Simulation summary

At the r2SCAN level, tetragonal YThMn4Ge4 [P4/mmm, No. 123] shows a D_calc of 7.47 g/cm³, a decomposition energy ΔE_d (compound minus competing phases) of 0 meV atom⁻¹, an atomisation energy per atom of 4.44 eV/atom and an electronic density of states at the Fermi level N(E_F) of 0.40 per eV per atom.

According to HSE06, triclinic La2CuMnO6 [P-1, No. 2] has a calculated minimum direct band gap of 2.67 eV.

According to r2SCAN, trigonal CaPd5C3 [P-3, No. 147] has a formation energy per atom of -0.2 eV/atom.

According to r2SCAN+U, monoclinic Mn3SiO8 [C2/c, No. 15] has a max. atomic moment of 2.53 μ_B, a spontaneous magnetization of 0.00 T and an energy by which FM order is favored over the best competing order of -14 meV per magnetic atom.

According to r2SCAN+U, ScMoO3 [R3c] has a calculated band-gap energy of 3.3 eV.

According to r2SCAN, monoclinic LiUVO6 [P21/c, No. 14] has a V/N of 14 Å3/atom.

At the r2SCAN+DMFT at 600 K with a fixed double counting level, Ca2VMoN4 [P63/mmc] (double counting: fixed, bands: r2scan, kelvin: 600) shows a share of the density of states projected onto magnetic ions at the poorer gap edge in dynamical mean-field theory (0 if there is no gap or a wide band sets it) of 0.00 %.

At the r2SCAN level, rhombohedral SrZr(BO3)2 [R-3, No. 148] shows a V/N of 12 Å3/atom.

According to r2SCAN, orthorhombic Ni3Ga2As [Pnma, No. 62] has a decomposition energy ΔE_d (compound minus competing phases) of 40 meV atom⁻¹ and an electronic density of states at the Fermi level N(E_F) of 0.31 per eV per atom.

At the r2SCAN level, the (001) surface of Ba2TiVO6 [I41/amd] (remark: may be polar) shows a surface energy per unit area of 1.1 J m⁻².

According to r2SCAN+U, hexagonal CuFeRh2O5 [P-6m2, No. 187] has a formation energy per atom of -1.1 eV/atom.

According to HSE06, with r2SCAN's spin-orbit correction, monoclinic TaOI2Cl [C2/m, No. 12] (light: lamp, lifetime: 1, gap: HSE06, bands: semilocal) has a calculated bandgap of the PV cell absorber of 2.11 eV.

According to HSE06 fit to orders, Monte Carlo, MnO2 [I4/m] (transition: Néel) (remark: from a model that lacks a coupling along its rows) has a T_N (HSE06, fit to magnetic configurations) of 67 K. In experiments on MnO2 (I4/m), the Néel temperature is 24.5 K (α, bulk).

According to r2SCAN, Y4CoSi2 [C2/m] has a net spin moment of 0.1 Bohr magnetons per atom.

According to r2SCAN, trigonal Cr2Hg2C [P-3m1, No. 164] has a shear modulus G of 42 GPa and a Young's modulus of 111 GPa.

At the r2SCAN+rVV10 level, monoclinic CuSc2Te2F4 [P21/c, No. 14] shows a V/N of 21 Å3/atom.